Simulation summary

With r²SCAN+rVV10, we obtain for the reaction SiH3CH3(g) → SiH2CH3* + H* (dissociative adsorption; SiH2CH3 goes to the C atom and H to the Si atom) at an atom of a step's edge and a top atom bonded to it (bare Si and bare C) on bilayer-stepped 4H-SiC(000-1), otherwise H-saturated (surface supercell of 2.62 nm²) a Si-C distance at the transition state (a bond that the reaction forms) of 2.69 Å, a H-Si distance at the transition state (a bond that the reaction forms) of 1.70 Å, a Si-H distance at the transition state (a bond that the reaction breaks) of 1.63 Å and a lower bound on the transition state's imaginary frequency of 130 cm-1.